{"formula": "In3AlP2Sb2", "sg": "Pmm2", "xc": "PBEsol", "bulk modulus [GPa]": 56}